Calculated properties

formula & system & method & remark & binding energy (positive if bound) relative to interstitial H 4.7 Å into the amorphous Al2O3 (Fermi level at mid-gap of amorphous ZrO2) [eV] \\
\hline
missing O atom with H added, near the boundary of amorphous ZrO2 on amorphous Al2O3 & 5.2 Å from interface 1 on the amorphous Al2O3 side & DFT-r2SCAN & one site in one model; binding against interstitial H probably comes from the glass's unlike sites, not an attraction; includes a wider rearrangement of the stack; not checked against measurements & 1.54 \\